Simulation summary

* LaPd₄Sb₂ (#136): r2SCAN mean Bader atomic volume of lanthanum 21.9 Å3, mean Bader atomic volume of palladium 18.3 Å3, mean Bader atomic volume of antimony 22.3 Å3